| Compound | Symmetry | System | Theory | Remark | Result |
|---|---|---|---|---|---|
| monoclinic PbGe7SeTe7 | Cm | uniaxial [100] strain of -4.5%, laterally clamped | HSE06 hybrid DFT | - | computed lowest direct bandgap 0.603 eV |
| cubic Ba3SnO5 | P-43m | - | rigid-ion Morse (force field) | doubtful: the cell is unstable against strain in DFT | longitudinal wave velocity of the polycrystalline aggregate 3.769 km/s; polycrystalline transverse sound velocity 1.806 km/s; elastic Debye temperature θD 216.7 K |
| tetragonal MgLiP | P4/nmm | - | PET-OMat-S (machine-learned potential) | - | Hill shear modulus 45.66 GPa; Young's modulus (Voigt–Reuss–Hill average) 108.9 GPa; second-order elastic constant C11 137.0 GPa; second-order elastic constant C12 13.80 GPa; second-order elastic constant C13 30.31 GPa; second-order elastic constant C33 109.9 GPa |
| trigonal Ru2BiO6 | P-31m | under biaxial strain of +1% in the (0001) plane | r2SCAN meta-GGA | - | volume per atom 13 Å^3/atom |
| tetragonal Hf5Bi4 | I4/m | - | MACE-MPA-0 (machine-learned potential) | - | bulk modulus 51 GPa |
| trigonal Zr3SSe2Te3 | P3m1 | lattice fixed to that of Pt3SSe2Te3 | HSE06 hybrid DFT | - | DOS within ~0.2 eV of EF 0.159 states/eV per atom |
| tetragonal CaPt3B | P4mm | - | r2SCAN meta-GGA | - | a 3.987 Å; lattice constant c 4.940 Å; density 13.45 g/cm3; nearest-neighbor distance averaged over all atoms 2.265 Å |
| cubic molybdenum disulfide (MoS2) | Pa-3 | P = 2 GPa | r2SCAN+rVV10 | doubtful | spin polarization near the Fermi level -8.64 % |